Cd4SeS2Te (space group Pm, no. 6) by PET-OMat-S (machine-learned potential) => bulk elastic modulus 44 GPa
C11b AlCr2 by LDA => near-Fermi-level density of states (DOS, window half-width ≈ 0.2 eV) 0.858 states/eV per atom, average Fermi velocity 2.733 10⁵ m/s